Q: What does GGA-PBEsol give for C on the N site (C_N) in Al2GaBNP3 in Amm2 (1 in 4) (remark: doubtful)?
A: The substitution energy E_sub is 2.50 eV.

Q: What does GGA-PBEsol give for the (11-20) facet of LiInTe2 (lithium indium telluride) in P3m1 (6.8 Å film)?
A: The electron affinity χ is 4.21 eV.

Task: estimate the GGA-PBEsol result for the (10-10) facet of wurtzite MgTe (7.9 Å film).
Answer: VBM depth below vacuum 5.90 eV

Task: estimate the GGA-PBE result for Ga3Al3As3Bi2Sb in Cm.
Answer: volume 27.7 Å³ per atom

Q: What does BLYP give for the (110) surface of zinc-blende SiGe in F-43m (5.9 Å film, hydrogen-capped)?
A: The calculated min. direct gap is 1.691 eV.

Q: What does DFT-LDA give for an ultrathin sheet of WMoO6 (tungsten molybdenum oxide) in Pm (2 layers) (remark: doubtful)?
A: The electron affinity χ is 7.20 eV.

Q: What does GGA-PBEsol give for a neutral N vacancy (next to 4 Al and 2 Sc) in ScAlN2 in C2/m (32-atom cell)?
A: The mean outward displacement of first-shell atoms from the defect site is 0.062 Å and the maximum change in position of a host atom is 0.097 Å.

Task: estimate the r²SCAN result for Ge on the Ga site (Ge_Ga) in a sheet of InGaTe2 (indium gallium telluride) (25% Ge).
Answer: calculated largest gap near E_F 0.516 eV and calculated HOMO-LUMO energy gap ΔE_HL 0.000 eV

Q: What does TPSS give for a neutral Sb vacancy defect (v_Sb) in Al3PAsSb in P3m1 (24-atom cell, from the pure elements) (remark: doubtful: it includes the strain energy of another functional's geometry)?
A: The formation energy is 2.69 eV.

Task: estimate the GGA-PBE result for CsPbBrCl2 in Pmn21.
Answer: CBM effective mass 0.79 mₑ

Task: estimate the GGA-PBEsol result for a neutral O vacancy defect (v_O) (site 2 of 2) in Sc2GaAlO6 (scandium gallium aluminum oxide) in R3 (40-atom cell, from the pure elements).
Answer: formation energy 5.48 eV

Q: What does GGA-PBE give for a neutral C vacancy defect (v_C) in Nb2CN in P-3m1 (under +2% of biaxial strain in the (0001) plane, 36-atom cell, from the pure elements) (remark: doubtful: it includes the strain energy of another functional's geometry)?
A: The formation energy is 1.30 eV.

Task: estimate the HSE result for Sn2SiGe3N8 in Pm (remark: doubtful: it includes the strain energy of another functional's geometry).
Answer: alloy formation enthalpy from the Pm parent compounds SnGe2N4 and SnSi2N4 14.21 meV per atom

Task: estimate the GGA-PBEsol result for the Hf-Zr-Mn compound Hf3ZrMn8 in P3m1.
Answer: net magnetic moment μ 0.26 μ_B/atom

Q: What does r²SCAN give for rock-salt SrS (remark: doubtful: it includes the strain energy of another functional's geometry)?
A: The ΔH_f is -2.44 eV/atom.
Experimentally, it has a formation enthalpy of -468.6 kJ/mol.

Q: What does GGA-PBEsol give for Mn substituting for Mo in NbMoN2 in P-3m1 (1 in 8)?
A: The substitution energy E_sub is -0.46 eV.

Q: What does PET-OMat-S (machine-learned potential) give for a neutral Cu interstitial in CdZn4S4Te in Cm (30-atom cell, from the pure elements)?
A: The formation energy is 1.59 eV.

Task: estimate the PBE+D3(BJ) result for Ti5AlI2 (titanium aluminum iodide) in I4/mmm.
Answer: electronic DOS in a window of about ±0.2 eV centered on the Fermi energy 1.014 states/eV per atom

Q: What does GGA-PBE give for Cd on the In site (Cd_In) in a sheet of InGaO2 (indium gallium oxide) (25% Cd)?
A: The calculated largest gap near E_F is 0.406 eV and the calculated HOMO-LUMO energy gap ΔE_HL is 0.000 eV.

Q: What does DFT-LDA give for Al2In2P2AsSb in Pmm2?
A: The K_0 is 68 GPa.

Q: What does GGA-PBE give for As on the Si site (As_Si) in Ta2Si (tantalum silicide) in Ibam (under -1% of biaxial strain in the (100) plane, 1 in 8) (remark: doubtful: it includes the strain energy of another functional's geometry)?
A: The substitution energy E_sub is 1.03 eV.

Q: What does GGA-PBEsol give for Al3Sn in I4/mmm?
A: The calculated energy gap is 0.00 eV.

Q: What does GGA-PBE give for a neutral Si vacancy defect (v_Si) (next to 3 Ge and 1 Si) in Si4Ge3Sn in P3m1 (32-atom cell, from the pure elements) (remark: doubtful: it includes the strain energy of another functional's geometry)?
A: The formation energy is 2.15 eV.

Q: What does PBE+U give for the (100) facet of ZrTiO4 (zirconium titanium oxide) in P21 (9.9 Å film)?
A: The VBM depth below vacuum is 7.11 eV.